| crystal | system | method | remark | orders of magnitude by which uptake on Cu(111) is faster than on SiOCH at 150 °C | orders of magnitude by which uptake on Cu(111) is faster than on SiOCH at 250 °C | orders of magnitude by which uptake on Cu(111) is faster than on SiOCH at 350 °C |
|---|---|---|---|---|---|---|
| bare Cu(111) surface versus a methylated amorphous SiO₂ surface used to model SiOCH, with 2.8 Si-CH₃ and 1.4 OH per nm² | initial uptake of RuO4 after the inhibitor pivalic acid (100 Pa; a layer with a one-molecule gap in each cell wherever it stays), precursor pressure of 10 Pa | transition-state theory on r2SCAN+rVV10 (no better than guessing on published processes) | this method missed its lab check on sticking probabilities; first steps on ideal surfaces, not a film's selectivity; one patch of a glass that a learned potential made; the slab may have a lower form; this approach missed its lab check on selectivity; uptake on Cu(111) is rough; uptake on SiOCH may be too low | 13.2 | 11.5 | 10.2 |